monoclinic RhPt₅ (space group C2/m); r²SCAN; magnetisation 0.39 T; spin polarisation at Fermi level -11 %
CaAgIn6 (space group Cmmm); r²SCAN; interband ε2 (0.5 eV) 168; interband ε2 (0.75 eV) 97; interband ε2 (1 eV) 56; interband ε2 (1.25 eV) 49; interband ε2 (1.5 eV) 40; interband ε2 (2 eV) 17
YCoRhGe2 (space group I-4m2); r²SCAN; resistivity times mean free path along worst axis 19.0 ×10⁻¹⁶ Ω m²
tetragonal protactinium tetrachloride (PaCl₄) (space group I4₁/a); r2SCAN+rVV10; mean electron effective mass 13.00 electron masses